We ran HSE06 on an O vacancy with 2 H added, near the interface between amorphous SiO2 and the amorphous InGaZnO4 beneath it (model 2) (1.8 angstroms inside the SiO2 (amorphous) from interface 2) (remark: one site in one model) and found that its M_tot (spin) for charge state +2 is 0.00 Bohr magnetons.